Computed values

| crystal | case | functional | remark | result |
|---|---|---|---|---|
| reaction Mo((CH3)3CN)2(C2H5)Cl* → Mo((CH3)3CN)2(C2H4)Cl* + H* on Mo(110) | - | harmonic transition-state theory on optB88-vdW//rev-vdW-DF2 | the same calculation in rev-vdW-DF2 missed its lab check on barriers | log10 of the site-normalized backward rate constant in s⁻¹ at unit coverages, 300 °C 2.7 |
| *Si2H6 → *SiH3SiH2 + *H on TaSi2(10-12) (Si-terminated) | - | harmonic transition-state theory on RPBE//rev-vdW-DF2 | it probably has a faster way to split; the saddle is mainly another motion than the bond's breaking; further bonds break past the saddle | log10 of the site-normalized backward rate constant in s⁻¹ at unit coverages, 300 °C 9.1; log10 of the probability of reaction per surface impingement from the gas at 300 °C -1.3 |
| CCHC* → CHC* + C* on O-precovered Rh(111) (13.9 O/nm²) | cell cross-section 1.01 nm^2 | harmonic transition-state theory on rev-vdW-DF2 | this method missed its lab check on clean surfaces' barriers; an adsorbed atom has sunk below the surface; the saddle has no imaginary mode on a rigid slab; the surface itself rearranges; the layer rearranges into a higher form than its reference, and a lower one may exist; the barrier may be too low, as DFT didn't follow the whole path | log10 of the site-normalized backward rate constant in s⁻¹ at unit coverages, 300 °C -7.8 |
| reaction TiCpCl* → TiCl* + (Cp)* on Si-terminated C49-TiSi2(021) (axes a < c < b) | - | harmonic transition-state theory on optB88-vdW//rev-vdW-DF2 | the same calculation in rev-vdW-DF2 missed its lab check on barriers; the barrier may be far too high, as the path may not begin at the reactant's lowest pose; DFT didn't follow the whole path | log10 of the site-normalized backward rate constant in s⁻¹ at unit coverages, 300 °C 9.4 |
| the reaction CH2NH2* → CH2* + NH2* on Si-terminated tetragonal WSi2(112) | - | harmonic transition-state theory on RPBE//rev-vdW-DF2 | the surface itself rearranges | log10 of the site-normalized backward rate constant in s⁻¹ at unit coverages, 300 °C -4.6 |
| the reaction AlFI2* → AlI2* + F* on Al/Co-terminated CoAl(110) | - | harmonic transition-state theory on RPBE//rev-vdW-DF2 | a bond is so stretched that an adsorbate may be little more than its pieces; the barrier may be too low, as DFT didn't follow the whole path | log10 of the site-normalized backward rate constant in s⁻¹ at unit coverages, 300 °C 4.7 |
| reaction of adsorbed Si2H6 with adsorbed Cl to give adsorbed SiH3SiH2 and HCl on silicon-terminated IrSi(011) (lattice constants b < a < c) | - | harmonic transition-state theory on optB88-vdW//rev-vdW-DF2 | the same calculation in rev-vdW-DF2 missed its lab check on barriers; an adsorbate has partly split | log10 of the site-normalized backward rate constant in s⁻¹ at unit coverages, 300 °C -1.4 |
| reaction Ru(C6H6)(tmm)* → Ru(CH2C(CH)CH2)(C6H6)* + H* on Ru(0001) precovered with 12.6 O per nm² | 1.59 nm² cell, tmm: trimethylenemethane | harmonic transition-state theory on optB88-vdW//rev-vdW-DF2 | the same calculation in rev-vdW-DF2 missed its lab check on clean surfaces' barriers; the barrier may be too low, as DFT didn't follow the whole path | log10 of the site-normalized backward rate constant in s⁻¹ at unit coverages, 300 °C 7.3 |
| SiI3OC(CH3)(CHC(CH3)(O))* → SiI2OC(CH3)(CHC(CH3)(O))* + I* on Si-terminated CoSi2(111) | - | harmonic transition-state theory on RPBE//rev-vdW-DF2 | - | log10 of the site-normalized backward rate constant in s⁻¹ at unit coverages, 300 °C -4.0; log10 of the probability of reaction per surface impingement from the gas at 300 °C -18.4 |
| bond scission of adsorbed Ti(C2H5)Br3 that gives TiBr3* and C2H5* on the Al-terminated (110) surface of Al3Ti | - | harmonic transition-state theory on rev-vdW-DF2 | this method missed its lab check on barriers; the program warned about an electronic state | log10 of the site-normalized backward rate constant in s⁻¹ at unit coverages, 300 °C 9.6 |
| SiBr4(ads) → SiBr3(ads) + Br(ads) on the W(110) surface | - | harmonic transition-state theory on rev-vdW-DF2 | this method missed its lab check on barriers; it probably has a faster way to split; no saddle, as the path falls straight to the products; a reactant or product has no intact minimum; further bonds break past the saddle | log10 of the site-normalized backward rate constant in s⁻¹ at unit coverages, 300 °C 9.0 |
| the reaction SiClOH* → SiOH* + Cl* on Si-terminated tetragonal MoSi2(112) | - | harmonic transition-state theory on rev-vdW-DF2 | this method missed its lab check on barriers; the surface itself rearranges; a lower minimum than the products' lies just after the saddle | log10 of the site-normalized backward rate constant in s⁻¹ at unit coverages, 300 °C 8.0 |
| the reaction Ti(CH3CH(CH3)O)(CH3C(CH3)O)* → Ti(CH3CH(CH3)O)* + CH3C(CH3)O* on Al-terminated γ-TiAl(110) | - | harmonic transition-state theory on RPBE//rev-vdW-DF2 | - | log10 of the site-normalized backward rate constant in s⁻¹ at unit coverages, 300 °C 4.7 |
| the reaction Al(C2H5)2(EtCp)* → Al(C2H5)(EtCp)* + C2H5* on Al/Ni-terminated NiAl(110) | - | harmonic transition-state theory on r2SCAN+rVV10//rev-vdW-DF2 | the same calculation in rev-vdW-DF2 missed its lab check on barriers; the path may not begin at the reactant's pose | log10 of the site-normalized backward rate constant in s⁻¹ at unit coverages, 300 °C 9.9; log10 of the probability of reaction per surface impingement from the gas at 300 °C 0.0 |
| Ru(PF3)* → Ru* + PF3* step on aluminum-terminated RuAl(100) | - | harmonic transition-state theory on optB88-vdW//rev-vdW-DF2 | the same calculation in rev-vdW-DF2 missed its lab check on barriers; an adsorbate has partly split | log10 of the site-normalized backward rate constant in s⁻¹ at unit coverages, 300 °C -0.4 |
| surface reaction SiClCH2CHCH2_ads → SiCH2CHCH2_ads + Cl_ads on NiSi(111), Ni/Si termination | - | harmonic transition-state theory on rev-vdW-DF2 | this method missed its lab check on barriers; a pose that displaces a surface atom is lower | log10 of the site-normalized backward rate constant in s⁻¹ at unit coverages, 300 °C 8.6 |